DFT results

formula  symmetry  system  functional  remark  result
reaction Rh(Cp)* + O* → Rh(cyclo[CCHCHCHCH])* + OH* on Rh(111)  -  -  optB88-vdW//rev-vdW-DF2  this method puts whole depositions too far uphill  energy of reaction with all species adsorbed separately 0.33 eV
InGaZnO4 with an amorphous structure  -  In atom (neighbours O at 2.03, 2.08, 2.11 and 2.21 Å; nearest metal Ga at 2.95 Å; 2.33 Å from the defect) at an O vacancy (charge +1; the missing O was bonded to 1 In and 2 Ga; nearest metals Ga at 2.2 Å, In at 2.3 Å, Ga at 2.9 Å, In at 2.9 Å and Zn at 3.6 Å)  LAK on r2SCAN geometries  not checked against measurements; a learned potential made the glass; the isotropic part lacks core polarization; this form is never the stable one in HSE06  ¹¹⁵In Fermi contact hyperfine coupling 1706 MHz; smallest-magnitude principal value of the ¹¹⁵In hyperfine tensor 1635 MHz; ¹¹⁵In HFCC (intermediate-magnitude principal component) 1646 MHz; principal hyperfine parameter Aii of ¹¹⁵In (largest in magnitude) 1838 MHz
freestanding polar orthorhombic (Pmn2_1) HfO2 (010) slab with 8 cation layers  -  indexed on a 3.4 × 5.1 × 3.8 Å cell, bare  r2SCAN+rVV10  not checked against measurements; it may have no barrier to the lower form; only metastable  tensile surface stress along the 5.09 Å in-plane lattice vector (compression negative) 1.24 N/m; surface stress component perpendicular to the 5.09 Å axis (positive in tension) 1.79 N/m; magnitude of the shear component of the surface stress along the 5.09 Å axis 2.53 N/m
bulk SrF2  Fm-3m  etch reaction SrF2(s) + Hacnac(g) → SrF(acnac)(g) + HF(g) (acnac = 4-iminopent-2-en-2-olate)  RPBE//r2SCAN+rVV10  only r2SCAN+rVV10 has a lab check's verdict  ΔE_rxn per atom removed (overall reaction) 3.37 eV
Mg_Al + V_N complex at the (10-10)-plane 180° domain wall in wurtzite AlN  -  the zigzag inversion boundary IDB*, charge +2, defect at (0.333, 0.667, 0) and (0.333, 0.667, -0.5) of the non-polar parent's cell, one defect per 93 Å² of wall, wall moving held flat  PBEsol on r2SCAN+rVV10 geometries  not checked against measurements  intrinsic domain-wall motion barrier (no defect) for the same wall area 2.868 eV
Sb adatom at a close-packed Mo(110) step  -  -  PBEsol  -  E(step foot) − E(terrace) -0.523 eV
Si(110), with one F on each top Si atom  -  etch step (*Si)SiF3 + *Si-F → *Si-*Si + SiF4(g) (SiF4 leaving, with a neighbour's F; once the site has reacted with 2 F2), 1.25 nm² cell  HSE06-D3(BJ)//r2SCAN+rVV10  r2SCAN+rVV10 missed its lab check on desorption; may include the relief of strain in an etched pit  reaction energy for infinitely separated products -0.88 eV; desorption energy of the gas-phase product 0.27 eV
otherwise H-covered 4H-SiC(000-1)  -  reaction SiH2(g) + CH3* → CH2(SiH3)* (insertion in a surface bond) at a surface C atom, a neighbouring C bears H, 0.98 nm² cell  transition-state theory on r2SCAN+rVV10  not checked against measurements; a structure isn't fully relaxed  lg(r/s⁻¹) per free surface site, gas → TS, 1 Torr, 1100 °C 1.8; lg(r/s⁻¹) per free surface site, gas → TS, 1 Torr, 1350 °C 2.0; lg(r/s⁻¹) per free surface site, gas → TS, 1 Torr, 1600 °C 2.2
SiO2 (amorphous, F coverage 4.1 nm⁻²)  -  etch step (*O)SiF3 + H2O(g) → *OH + SiF3(OH)(g) (H2O breaking the last Si-O back bond; once the site has reacted with 1 HF), at the Si that starts bonded to F at 1.56, F at 1.57, F at 1.57 and O at 1.61 Å, whose 1.61 Å bond breaks, 1.45 nm² cell  HSE06-D3(BJ)//r2SCAN+rVV10  not checked against measurements; one patch of a glass that a learned potential made; one site of one small amorphous model; the surface is metastable, as it has a lower form  reactant adsorption energy (negative if bound) -0.26 eV; energy of the separated products relative to the separated reactants 0.12 eV; energy of the separated products relative to the separated reactants for the best site found 0.08 eV; reaction energy before product desorption (relative to isolated reactants) -0.54 eV; desorption energy of the gas-phase product 0.66 eV
interstitial hydrogen in amorphous indium gallium zinc oxide (In:Ga:Zn = 5:1:6)  -  charge +1, as a hydroxyl whose O is bonded to Ga at 2.05 Å, Zn at 2.12 Å, In at 2.22 Å, with the next O 1.99 Å from H  r2SCAN  a learned potential made the glass; this method's wavenumbers just missed their lab check  O-H stretching mode frequency (harmonic) 3385 cm⁻¹; O–H bond distance 0.984 angstrom; net charge on H by Bader partitioning 0.62 e
cyclo[C(CC)CCHCHCH] adsorbed on Al/Ir-terminated IrAl(110)  -  -  rev-vdW-DF2  -  q_Bader(ads) -1.47 e; adsorption-induced work function change at a coverage of one adsorbate per 1.02 nm² -0.41 eV; highest harmonic wavenumber of the adsorbate 3137 cm⁻¹
bare (100)-oriented TiN surface  -  ordered monolayer of the thiol C6H6S (R-SH → RS* + ½ H2, R = phenyl), 3.2 molecules per nm², 2 per cell  BEEF-vdW on rev-vdW-DF2 geometries  this kind of calculation missed its lab check; such changes were mostly too negative  work function shift ΔΦ on coating 1.14 eV
near-interface V_N, Si3N4 on the polar faces of GaN  -  0.8 Å into the GaN from interface 2, the N face, (000-1), of GaN against Si3N4, total charge +1, reaction: the N vacancy + H2 → 2 H on its cations  r2SCAN  one path at one site in one model; the H2 is bound to the site; the start is hardly a minimum; only H's modes are counted, with one too many at the saddle; not checked against measurements  change in forward barrier height due to zero-point energy, for hydrogen -0.038 eV; ZPE correction to the forward barrier (D) -0.027 eV; change in reverse barrier height due to zero-point energy, H case -0.054 eV; ZPE(transition state) − ZPE(final state) for deuterium -0.038 eV; ZPE correction to ΔE_rxn with ordinary hydrogen (protium) 0.017 eV; zero-point vibrational energy (ZPVE) correction to the energy of reaction, deuterium case 0.012 eV
SiH3(NMe2) adsorbed on hydroxylated β-Ga2O3(010), with 5.8 terminal OH and 5.8 bridging OH per nm²  -  coverage 0.73 per nm², intact  HSE06-D3//r2SCAN+rVV10  not checked against measurements  adsorption energy E_ads (negative = exothermic) -0.77 eV
a free-standing (100) film of 6 cation layers cut from monoclinic (P21/c) Hf0.5Zr0.5O2  -  Hf and Zr in alternate planes, with 3 H2O taken up on each face per 27 Å² cell  r2SCAN+rVV10  not checked against measurements; some molecules are loosely bound and turn easily; sensitive to the arrangement of H; the k-mesh can miss a band edge  energy from the valence band maximum to the vacuum level (average of both surfaces) 6.53 eV; electron affinity averaged over both surfaces 2.11 eV; computed bandgap (counting any surface states) 4.42 eV
Ru(0001), with a quarter layer of O in hcp hollows (2×2)  -  Mo atom (bonded to 5 Cl, and to O of the surface) of intact adsorbed MoCl5, coverage 0.99 per nm²  r2SCAN ΔSCF on r2SCAN+rVV10 geometries  not checked against measurements; at best metastable, as a reacted form is lower; about the mean of a spin-split line; less sure for a transition metal in a compound  Mo 3d5/2 core-level shift vs. Mo bonded to 6 C in gaseous molybdenum hexacarbonyl (adsorbate-free surface work function added) -0.97 eV; initial-state part of the Mo 3d5/2 shift (relative to Mo bonded to 6 C in gaseous hexacarbonylmolybdenum, after adding the adsorbate-free surface's work function) 1.85 eV; final-state (screening) part of the Mo 3d5/2 shift (relative to Mo bonded to 6 C in gaseous hexacarbonylmolybdenum, after adding the adsorbate-free surface's work function) -2.82 eV